detailed balance with unit sticking on rev-vdW-DF2 gives adsorbed cyclo-CH(CH<sub>2</sub>CH<sub>3</sub>)CH<sub>2</sub>CH<sub>2</sub>CH<sub>2</sub>CH<sub>2</sub>CH<sub>2</sub> on the (321) surface of molybdenum (remark: this method missed its lab check on binding energies) a log10 of the rate constant for desorption in s⁻¹ at 200 °C of 7.3, a log10 of the rate constant for desorption in s⁻¹ at 300 °C of 9.0 and a log10 of the rate constant for desorption in s⁻¹ at 400 °C of 10.2.